First-principles data

When an O atom (of a hydroxyl; neighbours Ga at 2.02 Å (which has 5 O), In at 2.11 Å (5 O); H at 0.979 Å; 0.98 Å from the defect) at interstitial H (charge -1; as a hydroxyl; nearest metals Ga at 2.4 Å, Ga at 2.5 Å, In at 2.6 Å, Ga at 3.0 Å and Ga at 3.1 Å) in amorphous ternary oxide containing indium and gallium in a mole ratio of 1 to 5 is calculated with r2SCAN ΔSCF (remark: a learned potential made the glass; metals trap two of the electrons, and in HSE06 such forms are almost never as stable as charge +1; without the cell's charged background, about 0.2 eV higher per unit of positive charge), the ΔEB(O 1s) with respect to the pristine-film O average is 0.48 eV. When an O atom (in C9H21O3Ti; bonded to C and Ti; one of 3 alike) of the adsorbed product of the step O-SiMe3* + Ti(OiPr)4 → O-Ti(OiPr)3* + SiMe3(OiPr) (earlier: SiMe3(NMe2) binds at O-H and loses NMe2 as HNMe2) on α-cristobalite SiO2(101) with 4.9 single silanols per nm² (coverage 0.61 per nm²) is calculated with HSE06 ΔSCF on r2SCAN+rVV10 geometries (remark: not checked against measurements; the product may have lower forms), the ΔEB(O 1s) relative to O bonded to C and Ti in the free TTIP molecule is 0.77 eV. We ran r2SCAN ΔSCF on an O atom (of a hydroxyl; neighbours Ga at 1.89 Å (which has 3 O), In at 2.22 Å (6 O); H at 0.983 Å; 0.98 Å from the defect) at an O vacancy holding two H (charge +2; as one H on metal and a hydroxyl; the missing O was bonded to 3 Ga; nearest metals Ga at 1.5 Å, Zn at 2.9 Å, Ga at 3.0 Å, Ga at 3.0 Å and Ga at 3.0 Å) in amorphous 1:4:1 indium-gallium-zinc oxide (remark: a learned potential made the glass; includes a lasting rearrangement of the glass; without the cell's charged background, about 0.2 eV higher per unit of positive charge) and found that its ΔEB(O 1s) with respect to the pristine-film O average is 0.89 eV. We ran r2SCAN ΔSCF on an O atom (neighbours Ga at 1.85 Å (which has 4 O), In at 2.03 Å (4 O), In at 2.18 Å (5 O); 2.21 Å from the defect) at an O vacancy (charge +2; the missing O was bonded to 3 In and 1 Ga; nearest metals In at 2.2 Å, In at 2.3 Å, In at 2.5 Å, Ga at 2.6 Å and Ga at 3.1 Å) in amorphous 2:1:3 indium-gallium-zinc oxide (remark: not checked against measurements; a learned potential made the glass; without the cell's charged background, about 0.2 eV higher per unit of positive charge) and found that its ΔEB(O 1s) with respect to the pristine-film O average is 0.46 eV. When an O atom (of a hydroxyl; neighbours In at 2.09 Å (which has 5 O), In at 2.14 Å (6 O), In at 2.55 Å (6 O); H at 0.992 Å; 0.99 Å from the defect) at interstitial H (charge +1; as a hydroxyl; nearest metals In at 2.5 Å, In at 2.5 Å, In at 2.8 Å, In at 3.0 Å and In at 3.1 Å) in amorphous ternary oxide containing indium and gallium in a mole ratio of 2 to 1 is calculated with r2SCAN ΔSCF (remark: a learned potential made the glass; without the cell's charged background, about 0.2 eV higher per unit of positive charge), the ΔEB(O 1s) with respect to the pristine-film O average is 1.57 eV. When B at the Be position complexed with an O monovacancy in wurtzite beryllium oxide (charge +1, atom: O with 1 B at 1.53 Å and 3 Be at 1.71 to 1.74 Å, 1.5 Å from the defect) is calculated with HSE06 ΔSCF on r2SCAN geometries (remark: such values missed their lab check), the ΔBE(O 1s) vs. defect-free bulk is 1.23 eV. When an O atom (neighbours Ga at 1.87 Å (which has 4 O), Ga at 1.89 Å (4 O), Ga at 2.04 Å (5 O); 3.32 Å from the defect) at an O vacancy with one H 2.5 Å away (charge -1; as H on metal; the missing O was bonded to 2 Ga and 2 Zn; the metals nearest to the vacant site are Zn at 1.6 Å, Ga at 2.1 Å, Ga at 2.2 Å, Zn at 2.4 Å and Ga at 3.6 Å) in amorphous Ga-Zn oxide (Ga:Zn = 2:1) is calculated with LAK ΔSCF on r2SCAN geometries (remark: not checked against measurements; a learned potential made the glass; metals trap two of the electrons; without the cell's charged background, about 0.2 eV higher per unit of positive charge), the ΔEB(O 1s) with respect to the pristine-film O average is 0.07 eV. We ran LAK ΔSCF on r2SCAN geometries on an O atom (neighbours Ga at 1.82 Å (which has 4 O), Zn at 1.91 Å (4 O), In at 2.08 Å (4 O); 3.29 Å from the defect) at an O vacancy holding two H (charge 0; as two H on metals; the missing O was bonded to 4 Zn; nearest metals Zn at 1.8 Å, Zn at 2.1 Å, Zn at 2.4 Å, Zn at 2.8 Å and Ga at 3.4 Å) in amorphous In-Ga-Zn oxide (In:Ga:Zn = 1:3:6) (remark: not checked against measurements; a learned potential made the glass) and found that its ΔEB(O 1s) with respect to the pristine-film O average is 0.48 eV. We ran PBEsol ΔSCF on r2SCAN+rVV10 geometries on an O atom (in CO; bonded to C) of the adsorbed product of the step Ni(CO)4 → Ni(CO)3* + CO* on bare Al(111) (coverage 0.91 per nm²) (remark: not checked against measurements; the product may have lower forms) and found that its ΔBE(O 1s) vs. O bonded to C in Ni(CO)4(g) (adsorbate-free surface work function Φ added) is -3.69 eV. We ran PBEsol ΔSCF on r2SCAN+rVV10 geometries on an O atom (bonded to C and Si, and to Zr of the surface; one of 3 alike) of intact adsorbed Si(OEt)4 on ZrO2(-111) (monoclinic, hydroxylated, bridging OH at 4.5 nm⁻²) (at a coverage of 0.75/nm²) (remark: not checked against measurements; a bond of the surface opens) and found that its O 1s core-level shift (CLS) referenced to O bonded to C and Si in gas-phase tetraethoxysilane is -0.46 eV. When an O atom (bonded to 1 H at 0.97 Å and 2 Al at 1.79 to 1.85 Å; bonded to the added H; 3.8 Å into the amorphous Al2O3 from the interface) at an O vacancy with added H (charge +3; 4.7 Å into the amorphous Al2O3 from the interface) in a stack of all-amorphous Al2O3-on-In3GaZn2O8 stack is calculated with r2SCAN ΔSCF on HSE06 geometries (remark: atoms' shifts narrowly missed their lab check; one small model of the interface; includes a wider rearrangement of the stack; atoms move off their sites; the passivant doesn't stay bonded at the defect), the defect-induced shift in the O 1s binding energy of the same atom is 2.75 eV. When an O atom (bonded to C and Si; one of 3 alike) of intact adsorbed Si(OEt)4 on bare Cu(111) surface (at a coverage of 0.67/nm²) is calculated with r2SCAN ΔSCF on r2SCAN+rVV10 geometries (remark: not checked against measurements), the core-level O 1s binding-energy shift (relative to O bonded to C and Si in gaseous Si(OEt)4, after adding the adsorbate-free surface's work function) is -0.01 eV, the initial-state part of the O 1s shift (relative to O bonded to C and Si in gaseous Si(OEt)4, after adding the adsorbate-free surface's work function) is 2.11 eV and the final-state (screening) part of the O 1s shift (relative to O bonded to C and Si in gaseous Si(OEt)4, after adding the adsorbate-free surface's work function) is -2.12 eV. When an O atom (bonded to C, and to Si of the surface) of intact adsorbed acetic acid on clean Si(111)-(2×2) adatom–rest-atom surface (at a coverage of 0.65/nm²) is calculated with HSE06 ΔSCF on r2SCAN+rVV10 geometries (remark: not checked against measurements; the real surface's full reconstruction is left out; at best metastable, as a reacted form is lower; a bond of the surface opens), the O 1s core-electron binding energy shift (ΔCEBE) relative to O bound to C in an isolated AcOH molecule is -2.12 eV. We ran r2SCAN ΔSCF on HSE06 geometries on an O atom (bonded to 3 Hf at 2.02 to 2.07 Å; 3.2 Å from the defect's centre; 3.6 Å into the amorphous HfO2 from the interface) at a Si dangling bond (backed by two Si and one O) with added NH2 (charge 0; 0.4 Å into the amorphous HfO2 from the interface) in a stack of HfO2 on Si(001) (remark: atoms' shifts narrowly missed their lab check; one small model of the interface) and found that its O 1s CLS vs. mean BE inside defect-free a-HfO2 is -0.45 eV. We ran LAK ΔSCF on r2SCAN geometries on an O atom (neighbours In at 2.11 Å (which has 4 O), In at 2.16 Å (5 O), In at 2.30 Å (5 O), In at 2.42 Å (6 O)) in amorphous 10:1:1 indium-gallium-zinc oxide (non-defective cell, melt-quench realization 6) (remark: not checked against measurements; a learned potential made the glass) and found that its ΔEB(O 1s) with respect to the pristine-film O average is 0.43 eV. When an O atom (bonded to 1 H at 0.99 Å and 2 Al at 1.78 to 1.85 Å; bonded to the added H; 2.4 Å into the amorphous Al2O3 from the interface) at an O vacancy with added H (charge +3; 2.6 Å into the amorphous Al2O3 from the interface) in a stack of all-amorphous Al2O3-on-InGaZn4O7 stack is calculated with r2SCAN ΔSCF on HSE06 geometries (remark: atoms' shifts narrowly missed their lab check; one small model of the interface; includes a wider rearrangement of the stack; atoms move off their sites; the passivant doesn't stay bonded at the defect), the O 1s CLS vs. mean BE inside defect-free a-Al2O3 is 2.27 eV.